Computed values

According to r2SCAN on HSE06 geometries, a carbon-for-aluminum substitution (CAl) in alpha-Al2O3 (R-3c, #167) (charge +2, spin 1/2, about C1 symmetry, nucleus: C with 3 O at 1.29 to 1.30 Å, part of the defect, 2.85 Å from the atom with the most spin) has a N↑ − N↓ in the atom's Voronoi cell of 0.000 electrons.
At the scalar-relativistic r2SCAN level, an isolated system of one neutral beryllium atom and one neutral tungsten atom (lowest state found, positive when the dipole vector (− to +) points toward W) shows a dipole moment with the atoms 1 Å apart of 2.96 D, a dipole moment with the atoms 1.1 Å apart of 2.90 D, a dipole moment with the atoms 1.2 Å apart of 2.68 D, a dipole moment with the atoms 1.3 Å apart of 0.79 D, a dipole moment with the atoms 1.4 Å apart of 1.11 D and a dipole moment with the atoms 1.5 Å apart of 1.14 D.
At the PBEsol level, a single Mo adatom on Ta(100) (remark: the same calculation in r2SCAN+rVV10 missed its lab check on metal adatoms) shows an atomic adsorption energy with respect to the isolated atom (negative means binding) of -6.859 eV.
According to HSE06, a vacancy of O next to a vacancy of O in monoclinic HfO2 (P21/c) (in its lowest form at each charge) (remark: the supercell may bias an open shell's anisotropy; its two charges lie on unlike sites or axes; not checked against measurements) has a thermodynamic transition level ε(+1/0) relative to the valence band maximum at a hydrostatic volumetric strain of -1.5% of 4.141 eV, a thermodynamic transition level ε(+1/0) relative to the valence band maximum at a hydrostatic volumetric strain of +1.5% of 4.120 eV, an ε(+1/0) − E_VBM at -2% biaxial (001) strain of 4.230 eV, an ε(+1/0) − E_VBM at +2% biaxial (001) strain of 4.059 eV, a thermodynamic transition level ε(+1/0) relative to the valence band maximum, uniaxial stress along [100] giving -1% strain of 4.154 eV and a thermodynamic transition level ε(+1/0) relative to the valence band maximum, uniaxial stress along [100] giving +1% strain of 4.101 eV.
At the transition-state theory on ωB97M-V//r2SCAN+rVV10 level, (dimethylamino)trimethylsilane adsorbed on Si0.5Ge0.5(100), with OH on each dimer's Si and H on its Ge, on alternate sides of the row (1.22 nm² cell, gas at 10 Pa) (remark: not checked against measurements; one random arrangement of the alloy) shows a lg θ_eq for molecular adsorption at 250 °C, with no reactions considered of -6.6.
According to DD-PBE0 + transition-state theory with r2SCAN prefactors, oxygen vacancy in amorphous In–Ga–Zn–O (In:Ga:Zn = 2:3:1) (model 5 (174 atoms/cell)) (remark: a learned potential made the glass; not checked against measurements) has a log10 diffusion coefficient (cm²/s) of the defect with charge +2 at T = 100 °C of -21.4, a log10 diffusion coefficient (cm²/s) of the defect with charge +2 at T = 200 °C of -17.2, a log10 diffusion coefficient (cm²/s) of the defect with charge +2 at T = 300 °C of -14.6 and a log10 diffusion coefficient (cm²/s) of the defect with charge +2 at T = 400 °C of -12.7.
According to PBE0-D3(BJ), the gas-phase reaction Bi(NMe2)3 → Bi(NMe2)2 + NMe2 has a R(Bi-N_LG) in the reactant, LG = leaving group of 2.137 Å, a total WMBO to the leaving ligand of 0.81, a relaxed force constant of the bond that breaks of 213 N/m, a q_Bader(LG), reactant (LG = leaving group) of -0.47 e and a vertical electronic dissociation energy (unrelaxed fragments) of 218 kJ mol⁻¹.
According to HSE06-D3(BJ)//r2SCAN+rVV10, the reaction Zn (adatom) + Ga (top layer) → Zn (top layer) + Ga (adatom) (an adatom's exchange into the top layer) on clean GaSb(110) surface (surface supercell of 1.58 nm²) (remark: not checked against measurements) has a reaction energy of 0.11 eV.
At the r2SCAN-D4//ωB97X-D3(BJ) level, the gas-phase abstraction Ru(PhEt)(chd) + OH → Ru(cyclo[C(CHCH3)CHCHCHCHCH])(chd) + H2O (PhEt: ethylbenzene, chd: 1,3-cyclohexadiene) (remark: the same calculation in ωB97M-V missed its lab check on transition metals' reaction enthalpies) shows an enthalpy change of the reaction at 298 K of -128.2 kJ mol⁻¹.
According to ωB97X-D3(BJ), gaseous GeEtCl (name: chloro(ethyl)germanium) has a zero-point vibrational energy of 1.791 eV.
According to ωB97M-V//ωB97X-D3(BJ), gaseous Nb(NH2)4 (name: tetraamidoniobium) (remark: not checked against measurements; a ground state's spin is unsure; the ion is at best metastable) has an EA_ad of -0.33 eV and a vertical detachment energy (VDE) of the anion of 0.75 eV.
According to r2SCAN on rescaled PBEsol geometries, a free-standing (111) slab, 1.4 nm thick, of Co (Fm-3m, #225) (7 ML thick) has a largest local magnetic moment on any atom of 1.92 Bohr magnetons, a lowest site magnetic moment (largest moment taken as positive) of 1.87 Bohr magnetons and a summed site magnetic moments Σm_i per 7-atom cell of 13.27 Bohr magnetons.
At the r2SCAN level, Rh (Fm-3m, #225) (uniaxial tension along [111] superimposed on a constant hydrostatic tensile stress of 2 GPa, other stress components relaxed, stress and strain relative to the hydrostatic state) (remark: run without spin, though a magnetic state lies lower at the highest stress; past the first instability in r2SCAN) shows a transverse strain along [1-10] at 10% tensile strain of -1.6 %, a transverse strain along [1-10] at 12.5% tensile strain of -1.9 %, a transverse strain along [1-10] at 15% tensile strain of -2.2 %, a transverse strain along [1-10] at 17.5% tensile strain of -2.5 %, a transverse strain along [1-10] at 20% tensile strain of -2.7 % and a transverse strain along [1-10] at 22.5% tensile strain of -3.0 %.
At the HSE06 level, magnesium- and molybdenum-codoped wurtzite AlN, with 37.5% and 12.5% of cation sites occupied, respectively (stress-free, Al24Mg18Mo6N48 SQS supercell, one configuration) (remark: an electronic state is unsure) shows a static dielectric tensor component ε_11 = ε_22 at constant strain (3 ∥ c) of 10.57 and a c-axis static dielectric constant, strain-clamped of 16.28.
According to PBEsol, HfO2 (Pca2₁) doped with Ce at 6.25% of the cation sublattice (stress-free, Hf30Ce2O64 SQS supercell, one configuration) has a tr(ε^S)/3 (static, relative) of 23.6, an ε_11^S (static, a = long axis) of 21.0, an ε_22(0), electronic plus ionic, at fixed strain of 25.8 and a static dielectric tensor component ε_33 at fixed strain, with 3 along the polar axis c of 23.9.
According to r2SCAN+rVV10, iPrOH adsorbed on bare Ge(100), with buckled dimers (p(2×2)) (0.78 intact molecules per nm²) (remark: this method missed its lab check) has an E_ads (negative for stable adsorption) of -1.06 eV.
According to r2SCAN+rVV10, the etch step (*Si)3Si• + CF3I(g) → (*Si)3SiI + CF3(g) (the dangling bond taking I from CF3I) on Si(111), with one H on each top Si atom (1.15 nm² cell) (remark: this method missed its lab check on barriers; a barrierless path may exist; semilocal DFT tends to lower or remove radicals' barriers) has a reaction barrier measured from the adsorbed initial state of 0.26 eV, an E_TS (relative to separated reactants) of -0.05 eV, an E_a,rev (from adsorbed products) of 0.83 eV and a largest forward energy span between any two states of the reaction profile, including desorption of 0.26 eV.
At the r2SCAN on HSE06 geometries level, a zinc vacancy adjacent to hydrogen at an interstitial site (V_Zn–H_i) in ZnO (charge 0, spin 1/2, about C1 symmetry, nucleus: Zn with 4 O at 1.94 to 2.00 Å, 2.0 Å from the atom with the most spin, the lower in isotropic coupling's size of 2 such) shows a ⁶⁷Zn electric quadrupole coupling e²qQ/h of 13.1 MHz and a N↑ − N↓ in the atom's Voronoi cell of 0.010 electrons.
At the DD-PBE0 level, an O vacancy in amorphous In-Ga-Zn oxide (In:Ga:Zn = 4:1:1) (mean over samples) (remark: a learned potential made the glass; not checked against measurements) shows a percolation barrier for migration, referenced to the deepest site, charge +2 of 1.40 eV.
According to RPBE, a magnesium-for-aluminum substitution (MgAl) in Al3Zr (I4/mmm, #139) (Al site (4e) in the ZrAl3-type structure) (remark: not checked against measurements) has a formation energy relative to the most stable Mg site in the extreme Al-rich limit, where a native defect has zero formation energy of 0.98 eV, a formation energy relative to the most stable Mg site in the extreme Zr-rich limit, where a native defect has zero formation energy of 0.05 eV and a relative formation energy of Mg (most stable site = 0) at chemical potentials midway between the two limits of 0.05 eV.
At the RPBE//rev-vdW-DF2 level, the reaction Ru(acac)2(CO)2* → Ru(CH3C(O)CHC(CH2)O)(acac)(CO)2* + H* on Ru(0001) (acac: acetylacetonate) (remark: the reactant is unbound in this method, so this means little) shows an energy barrier for the surface reaction from the adsorbed initial state of 0.06 eV.
At the r2SCAN level, an H that isn't a hydroxyl's at interstitial H (charge 0; with a neutral H atom or a hole on O) in a-GaZnO (Ga:Zn = 2:1) (remark: a learned potential made the glass; such forms are almost never the stable ones; some sites aren't minima in HSE06) shows a site-averaged isotropic hyperfine constant of ¹H (4 sites) of 811 MHz, an isotropic part of the hydrogen-1 hyperfine tensor (lowest of 4 sites) of 437 MHz, an A_iso(¹H) (maximum of 4 sites) of 968 MHz and a variability (1 SD) of the Fermi contact term of the ¹H hyperfine interaction across 4 sites of 251 MHz.
At the PBEsol level, anatase TiO2 with 2 La for Ti and 2 interstitial H in 8 formula units (lowest arrangement found, stress-free) (remark: the same calculation in r2SCAN+rVV10 missed its lab check; the rutile cell is probably only metastable; the rutile cell is partly reconstructed; the anatase cell is partly reconstructed; these methods wrongly put other TiO2 phases below rutile) shows a total energy referenced to the rutile polymorph of -137.6 meV per formula unit.
According to LAK + defect scattering theory, P on Ir's site in Ir (Fm-3m) (remark: spin-orbit coupling would change it) has a dilute-limit defect resistivity per at.% of 5.08 μΩ cm per at.%.